Computed values

We ran HSEsol on Ge26 Sr1 Te27 (Fm3̄m) and found that its formation energy from the elements is -0.10 eV/atom.

When Li1 Tl1 (Pm3̄m) is calculated with r²SCAN, the formation energy from the elements is -0.25 eV/atom. When it is measured, the formation enthalpy is -53.6 kJ/mol (β-brass type, 298 K).

When Cd1 Mg2 S3 (Cmc2₁) is calculated with r²SCAN, the formation energy from the elements is -1.38 eV/atom.

When Ba1 O14 P4 V2 (P1̄) is calculated with r2SCAN+U, the formation energy from the elements is -2.71 eV/atom.

When K1 Li1 Se1 (P4/nmm) is calculated with r²SCAN, the formation energy from the elements is -1.41 eV/atom.

We ran r2SCAN+rVV10 on gurimite (barium orthovanadate) and found that its formation energy from the elements is -3.20 eV/atom.

When B1 Rh2 (R3m) (nonmagnetic calculation) is calculated with r²SCAN, the formation energy from the elements is -0.25 eV/atom.

When Al14 C18 Ta7 (P1) (nonmagnetic calculation) is calculated with r²SCAN, the formation energy from the elements is -0.29 eV/atom.

When strontium dioxide (Immm) is calculated with HSE06, the formation energy from the elements is -1.92 eV/atom. In the lab, SrO2 (I4/mmm) shows a formation enthalpy of -640 kJ/mol (298 K).

We ran r2SCAN+rVV10 on Cl1 O1 Rb3 (Pnma) and found that its formation energy from the elements is -1.60 eV/atom.

We ran r2SCAN+rVV10 on Ga9 Ni2 Sc3 (Immm) and found that its formation energy from the elements is -0.56 eV/atom.

When Er1 Li1 Te2 (P4̄2₁m) is calculated with r2SCAN+rVV10, the formation energy from the elements is -1.46 eV/atom.